Formula & Space group & Functional & Remark & Formation energy [eV per atom] & lab value \\
\hline
Ca2NBr & R3m & DFT-LDA & doubtful: it includes the strain energy of another functional's geometry & -1.7 & - \\
monoclinic Hg8S6TeSe & No. 6 & vdW-DF3-opt1 & - & -0.2 & - \\
rhombohedral BSF & No. 160 & rev-vdW-DF2 & - & -1.5 & - \\
rhombohedral SnIn2S2Te2 & No. 160 & GGA-PBEsol & doubtful: it includes the strain energy of another functional's geometry & -0.3 & - \\
tetragonal Ca2SeTe & No. 123 & WC & doubtful: it includes the strain energy of another functional's geometry & -1.8 & - \\
rhombohedral Sn5S4Se & No. 166 & N12 & - & -0.4 & - \\
LaYAgZn & P4mm & TPSS & doubtful: it includes the strain energy of another functional's geometry & -0.3 & - \\
Hg2Zn4SeTe5 & P3m1 & GGA-PBEsol & - & -0.3 & - \\
trigonal K2SiH6 & - & GGA-PBEsol & - & -0.2 & - \\
trigonal NaSrGaF6 & No. 149 & DFT-LDA & - & -3.3 & - \\
rhombohedral Zr2WMo3 & No. 166 & HSE & - & -0.1 & - \\
rhombohedral RbIBr2 & No. 166 & DFT-LDA & - & -1.2 & - \\
tetragonal IrCuAl2 & No. 123 & GAM & - & -0.5 & - \\
rhombohedral CdHgZn5Se7 & No. 160 & MACE-MPA-0+D3(BJ) (machine-learned potential) & - & -0.6 & - \\
tetragonal Ba2Ca2InGa3Al4 & No. 107 & r²SCAN & - & -0.4 & - \\
tetragonal Ba2RuRhGe2 & No. 115 & PET-MAD-S 1.6 (machine-learned potential) & - & -0.7 & - \\
tetragonal CaNbNO2 & No. 99 & MACE-MPA-0 (machine-learned potential) & - & -2.3 & - \\
monoclinic MgSiP2 & No. 8 & r²SCAN+rVV10 & - & -0.4 & - \\
hexagonal FrMnBr3 & No. 194 & r²SCAN & not the ground state & -1.7 & - \\
tetragonal W2Co & No. 140 & revTPSS & doubtful: it includes the strain energy of another functional's geometry & 0.0 & - \\
cubic NaSrIrH6 & No. 216 & mBEEF & - & -0.6 & - \\
tetragonal Zn4SSe2Te & No. 121 & BEEF-vdW & - & -0.7 & - \\
CsI3 & R-3m & r²SCAN & - & -1.1 & CsI3 (orthorhombic, Pnma): formation enthalpy -361 kJ/mol \\
NaLiCdO2 & C2/m & DFT-LDA & doubtful: it includes the strain energy of another functional's geometry & -1.6 & - \\